Computed values

ordered Mg₀.₄Zn₀.₆O (space group C2) was studied in DFT (PBEsol), where its static permittivity equals 8.0.
Cd2V2O7 (space group C2/m) was studied in DFT (PBEsol), where its static permittivity equals 13.7.
RbCdSbBr₂Cl₄ (space group C2) was studied in DFT (PBEsol), where its static permittivity equals 10.6.
CaGaI3 (space group C2/m) was studied in DFT (PBEsol), where its static permittivity equals 10.9.
Within DFT (PBEsol), CaNbO₄ (space group P-1) is found to have a static permittivity of 11.1.
LaBiPbSnO₆ (space group R3) was studied in DFT (PBEsol), where its static permittivity equals 29.4.
CsRb2Ag3P2 (space group R-3m) was studied in DFT (PBEsol) (remark: doubtful), where its static permittivity equals 12.3.
Within DFT (r2SCAN), Ca₂ZrPbO₆ (space group R3) is found to have a static permittivity of 17.9.